Computed values

a-In–Ga–Zn–O with cation ratio In:Ga:Zn = 1:2:1, O atom (bonded to 1 In, 1 Ga and 1 Zn; 2.85 Å from the defect) at interstitial H (charge +1; as a hydroxyl; nearest metals Zn at 2.3 Å, Ga at 2.5 Å, In at 2.7 Å, Zn at 2.8 Å and Ga at 3.0 Å) | LAK on r2SCAN geometries (remark: such values missed their lab check; a learned potential made the glass; includes a lasting rearrangement of the glass) | oxygen-17 quadrupolar coupling C_Q 5.06 MHz
a-In–Ga–Zn–O with cation ratio In:Ga:Zn = 1:1:2, O atom (neighbours Zn at 1.96 Å (which has 4 O), In at 2.05 Å (4 O), In at 2.14 Å (5 O); 2.45 Å from the defect) at an O vacancy (charge +2; the missing O was bonded to 2 In and 1 Ga; nearest metals In at 2.2 Å, Ga at 2.5 Å, In at 2.5 Å, Zn at 3.4 Å and In at 3.9 Å) | HSE06 on r2SCAN geometries (remark: such values missed their lab check; a learned potential made the glass; includes a lasting rearrangement of the glass) | oxygen-17 quadrupolar coupling C_Q 5.50 MHz | asymmetry parameter η of the electric field gradient tensor 0.51
amorphous In-Ga-Zn oxide (In:Ga:Zn = 2:1:1), O atom (bonded to 3 In; to 4 In without the defect; 2.53 Å from the defect) at interstitial H (charge -1; as a hydroxyl; nearest metals Ga at 2.5 Å, Ga at 2.6 Å, In at 2.7 Å, In at 2.7 Å and In at 2.8 Å) | r2SCAN (remark: such values missed their lab check; a learned potential made the glass; metals trap two of the electrons, and in HSE06 such forms are almost never as stable as charge +1; includes a lasting rearrangement of the glass; the sign means little, as η is near 1) | oxygen-17 quadrupolar coupling C_Q 4.23 MHz | asymmetry parameter η of the electric field gradient tensor 0.92
a-In–Ga–Zn–O with cation ratio In:Ga:Zn = 3:2:1, O atom (bonded to 2 Ga and 1 Zn at 1.83 to 2.03 Å), no defects, quench #2 | r2SCAN (remark: such values missed their lab check; a learned potential made the glass) | oxygen-17 quadrupolar coupling C_Q 5.22 MHz | asymmetry parameter η of the electric field gradient tensor 0.18
amorphous InGaZnO₄, O atom (bonded to 3 In and 1 Zn; 2.54 Å from the defect) at an O vacancy holding two H (charge 0; as one H on metal and a hydroxyl; the missing O was bonded to 3 In; nearest metals In at 2.0 Å, In at 2.1 Å, In at 2.3 Å, Zn at 3.0 Å and Zn at 3.2 Å) | LAK on r2SCAN geometries (remark: such values missed their lab check; a learned potential made the glass; it may ionize in a larger cell; includes a lasting rearrangement of the glass) | oxygen-17 quadrupolar coupling C_Q 1.84 MHz
amorphous Ga₂O₃, O atom (bonded to 3 Ga; 2.33 Å from the defect) at an O vacancy holding two H (charge 0; as two H on metals; the missing O was bonded to 4 Ga; nearest metals Ga at 1.8 Å, Ga at 2.1 Å, Ga at 2.2 Å, Ga at 2.3 Å and Ga at 3.2 Å) | r2SCAN (remark: such values missed their lab check; a learned potential made the glass) | oxygen-17 quadrupolar coupling C_Q 4.32 MHz | asymmetry parameter η of the electric field gradient tensor 0.68
amorphous ternary oxide containing indium and zinc in a mole ratio of 1 to 5, O atom (bonded to 1 In and 3 Zn; 3.12 Å from the defect) (the lower in coupling of 2 such) at an O vacancy (charge 0; the missing O was bonded to 3 In; nearest metals In at 1.8 Å, In at 1.9 Å, In at 2.3 Å, Zn at 3.1 Å and Zn at 3.2 Å) | LAK on r2SCAN geometries (remark: such values missed their lab check; a learned potential made the glass) | oxygen-17 quadrupolar coupling C_Q -2.40 MHz
a-In–Ga–Zn–O with cation ratio In:Ga:Zn = 2:2:1, O atom (bonded to 3 In and 1 Zn; 2.77 Å from the defect) at interstitial H (charge -1; as H on metal; nearest metals Zn at 1.6 Å, In at 2.0 Å, In at 3.3 Å, Ga at 3.4 Å and In at 3.6 Å) | HSE06 on r2SCAN geometries (remark: such values missed their lab check; a learned potential made the glass; usually not the lowest form at this charge; includes a lasting rearrangement of the glass) | oxygen-17 quadrupolar coupling C_Q -3.25 MHz
amorphous ternary oxide containing indium and zinc in a mole ratio of 1 to 3, O atom (bonded to 1 In and 3 Zn; 2.64 Å from the defect) at interstitial H (charge -1; as a hydroxyl; nearest metals Zn at 2.2 Å, Zn at 2.3 Å, In at 2.5 Å, In at 2.6 Å and In at 2.6 Å) | HSE06 on r2SCAN geometries (remark: such values missed their lab check; a learned potential made the glass; it may ionize in a larger cell; metals trap two of the electrons, and in HSE06 such forms are almost never as stable as charge +1; includes a lasting rearrangement of the glass) | oxygen-17 quadrupolar coupling C_Q -1.25 MHz
amorphous In2O3, O atom (bonded to 3 In; 3.74 Å from the defect) at an O vacancy holding one H (charge +1; as H on metal; the missing O was bonded to 3 In; nearest metals In at 1.9 Å, In at 2.3 Å, In at 2.4 Å, In at 3.4 Å and In at 4.0 Å) | LAK on r2SCAN geometries (remark: such values missed their lab check; a learned potential made the glass) | oxygen-17 quadrupolar coupling C_Q 4.02 MHz
amorphous ternary oxide containing indium and zinc in a mole ratio of 5 to 1, O atom (bonded to 3 In and 1 Zn; 3.60 Å from the defect) at interstitial H (charge +1; as a hydroxyl; nearest metals Zn at 2.6 Å, In at 2.7 Å, Zn at 2.8 Å, In at 2.9 Å and In at 3.2 Å) | LAK on r2SCAN geometries (remark: such values missed their lab check; a learned potential made the glass) | oxygen-17 quadrupolar coupling C_Q 3.19 MHz
amorphous In-Ga-Zn oxide (In:Ga:Zn = 1:3:2), O atom (bonded to 2 In and 1 Ga; 3.19 Å from the defect) at an O vacancy (charge 0; the missing O was bonded to 1 In, 1 Ga and 1 Zn; nearest metals Zn at 1.5 Å, Ga at 1.6 Å, In at 2.5 Å, Ga at 3.1 Å and Ga at 3.1 Å) | LAK on r2SCAN geometries (remark: such values missed their lab check; a learned potential made the glass) | oxygen-17 quadrupolar coupling C_Q 4.72 MHz
amorphous In-Ga-Zn oxide (In:Ga:Zn = 3:1:1), O atom (bonded to 3 In and 1 Ga at 1.87 to 2.34 Å), defect-free, quenched sample 4 | HSE06 on r2SCAN geometries (remark: such values missed their lab check; a learned potential made the glass) | oxygen-17 quadrupolar coupling C_Q 2.71 MHz
a-In–Ga–Zn–O with cation ratio In:Ga:Zn = 1:3:6, O atom (bonded to 2 Ga and 1 Zn at 1.79 to 2.34 Å), no defects, quench #2 | r2SCAN with semicore states (remark: such values missed their lab check; a learned potential made the glass) | oxygen-17 quadrupolar coupling C_Q 4.75 MHz
a-In–Ga–Zn–O with cation ratio In:Ga:Zn = 5:1:6, O atom (bonded to 2 In and 1 Zn; to 3 In and 1 Zn without the defect; 2.76 Å from the defect) at an O vacancy holding one H (charge -1; as H on metal; the missing O was bonded to 1 In, 1 Ga and 1 Zn; nearest metals In at 1.7 Å, In at 2.0 Å, In at 2.3 Å, Zn at 2.3 Å and Zn at 3.7 Å) | HSE06 on r2SCAN geometries (remark: such values missed their lab check; a learned potential made the glass; the structure isn't a minimum in HSE06; metals trap two of the electrons, and in HSE06 such forms are almost never as stable as charge +1) | oxygen-17 quadrupolar coupling C_Q 4.69 MHz
a-In–Ga–Zn–O with cation ratio In:Ga:Zn = 1:1:4, O atom (neighbours Zn at 1.92 Å (which has 4 O), Zn at 1.97 Å (4 O), In at 2.09 Å (4 O), In at 2.34 Å (6 O); 2.88 Å from the defect) at an O vacancy holding one H (charge +1; as H on metal; the missing O was bonded to 1 In, 1 Ga and 2 Zn; nearest metals Ga at 1.9 Å, Zn at 2.0 Å, In at 2.5 Å, Zn at 2.6 Å and Zn at 3.3 Å) | r2SCAN (remark: such values missed their lab check; a learned potential made the glass) | oxygen-17 quadrupolar coupling C_Q 4.42 MHz | asymmetry parameter η of the electric field gradient tensor 0.28